First-principles data

compound	space group	system	theory	remark	formation enthalpy [eV]
tetragonal AlPu$_{3}$	P4mm, No. 99	neutral Pu vacancy (4-fold site), Al-rich case, periodic cell with 32 atoms	r²SCAN	doubtful: it includes the strain energy of another functional's geometry	0.8